DFT results

## B1 Dy5 Si3 (No. 193)
DFT-r2SCAN results
Dy 5d partial density of states at the Fermi level per eV per Dy atom: 0.82
Si 3p partial density of states at the Fermi level per eV per Si atom: 0.41
B 2p partial density of states at the Fermi level per eV per B atom: 1.07